Simulation summary

At the PBEsol on HSE06 geometries level, B on Si's site next to F on C's site in 4H-SiC (P63mc) (4H polytype, charge +1, spin 1/2, on the hexagonal site of Si and the quasi-cubic site of C, about C1 symmetry, nucleus: Si with 1 F at 1.83 Å and 3 C at 1.83 to 1.85 Å, 3.47 Å from the atom with the most spin) (remark: this charge is never the stable one; the isotropic part lacks core polarization) shows a ²⁹Si isotropic hyperfine coupling constant of -10.1 MHz and a ²⁹Si anisotropic hyperfine parameter b (with A∥ = a + 2b) of -6.66 MHz.